Calculated properties

[a mean-field microkinetic model on RPBE//rev-vdW-DF2 (worse than guessing on published processes)] thermal ALD of ZrSi2 on Si-terminated ZrSi2(021) (setting with c < a < b) by sequential exposure to ZrI4 and then SiH3CH3, doses: 10 Pa for 2 s then 100 Pa for 10 s, with 5 s purges (remark: this model missed its lab check; saturation is unsure, as dense layers rebuild the surface; no growth of ZrSi2, with solid C favoured; that may be false, as this functional puts deposition too far uphill): net growth per cycle (GPC) of Si at 300 °C = 0.013 atoms/nm², net growth per cycle (GPC) of Zr at 300 °C = 0.00 atoms/nm², net growth per cycle (GPC) of Si at 400 °C = 0.00 atoms/nm², net growth per cycle (GPC) of Zr at 400 °C = 0.00 atoms/nm²
[a mean-field microkinetic model on r²SCAN+rVV10//rev-vdW-DF2 (worse than guessing on published processes)] thermal atomic layer deposition of TiSi2 on the Si-terminated C49-TiSi2(021) surface, indexed with a < c < b, from Ti(CH3CH(CH3)O)4 followed by SiH2Cl2, doses: 10 Pa for 2 s then 100 Pa for 10 s, with 5 s purges (remark: this model missed its lab check; growth from the precursor alone may be false; the model has no sink for the precursor's carbon, so any that stays limits growth; some by-products' volatility is assumed; no growth of TiSi2, with solid SiC favoured; that may be false, as this functional puts deposition too far uphill; the precursor alone deposits more if its residues can form a compound): net growth per cycle (GPC) of Si at 400 °C = 0.00 atoms/nm², net growth per cycle (GPC) of Ti at 400 °C = 0.00 atoms/nm²